Simulation summary

Q: What does r²SCAN with HSE06 band edges give for C_{i} in beta-Si3N4?
A: The donor level (0/+) above E_v is 2.30 eV and the donor level (0/+) below E_c is 3.47 eV.

Q: What does r²SCAN+rVV10 with HSE06 band edges give for S_{Cd} in ordered CdTe0.2S0.8 (I-4m2) (Wyckoff 4e, x = 0, y = 0, z = 0.19)?
A: The donor level (0/+) above E_v is 0.04 eV, the donor level (0/+) below E_c is 1.34 eV, the transition level (2-/0) above E_v is 1.26 eV and the transition level (2-/0) below E_c is 0.12 eV.

Task: estimate the DFT-HSE06 result for Ti_{Nb} in β-NbON.
Answer: acceptor level (-/0) above E_v 0.43 eV and acceptor level (-/0) below E_c 2.33 eV

Q: What does DFT-HSE06 give for O_{i} in delafossite ScCuO2 (R-3m)?
A: The donor level (0/+) above E_v is 0.81 eV, the donor level (0/+) below E_c is 2.78 eV, the acceptor level (-/0) above E_v is 1.69 eV, the acceptor level (-/0) below E_c is 1.91 eV, the double acceptor level (2-/-) above E_v is 2.30 eV and the double acceptor level (2-/-) below E_c is 1.30 eV.

Q: What does DFT-HSE06 give for Si vacancy in BaSiO3 (P212121)?
A: The double donor level (+/2+) above E_v is 1.11 eV, the double donor level (+/2+) below E_c is 5.28 eV, the donor level (0/+) above E_v is 1.99 eV, the donor level (0/+) below E_c is 4.40 eV, the acceptor level (-/0) above E_v is 2.08 eV and the acceptor level (-/0) below E_c is 4.31 eV.

Q: What does DFT-HSE06 give for the Ge_{Y}–O_{i} complex in cubic Y2O3 (Ia-3)?
A: The double donor level (+/2+) above E_v is 0.68 eV and the double donor level (+/2+) below E_c is 4.98 eV.

Task: estimate the r²SCAN with HSE06 band edges result for O on As's site in Ca3Cu2Zn2As4 (P-3m1) (site 2d at 1/3 2/3 0.39) (remark: further charges may be stable).
Answer: acceptor level (-/0) above E_v 0.01 eV and acceptor level (-/0) below E_c 0.66 eV

Task: estimate the DD-RSH-CAM result for F_{O} in MoO3 (Pna2_1) (Wyckoff position 4a (0.25, 0.27, 0.04)) (remark: further charges may be stable).
Answer: donor level (0/+) above E_v 3.23 eV and donor level (0/+) below E_c 0.67 eV

Q: What does r²SCAN with HSE06 band edges give for interstitial O in GaAl3O6 (R-3) (remark: further charges may be stable)?
A: The double donor level (+/2+) above E_v is 0.42 eV, the double donor level (+/2+) below E_c is 6.46 eV, the donor level (0/+) above E_v is 1.69 eV, the donor level (0/+) below E_c is 5.19 eV, the transition level (2-/0) above E_v is 3.89 eV and the transition level (2-/0) below E_c is 2.99 eV.

Task: estimate the r²SCAN with HSE06 band edges result for N_{O} in PtZnBa3O6 (R-3c).
Answer: acceptor level (-/0) above E_v 1.88 eV and acceptor level (-/0) below E_c 2.43 eV

Task: estimate the r²SCAN with HSE06 band edges result for O_{i} in BeCd2O3 (Cmc2_1).
Answer: donor level (0/+) above E_v 0.78 eV and donor level (0/+) below E_c 1.36 eV

Q: What does DFT-r2SCAN give for the Al_{Zn}–V_{O} complex in ZnGaInO4 (P2/m) (ordered alloy phase)?
A: The transition level (+/3+) above E_v is 1.28 eV.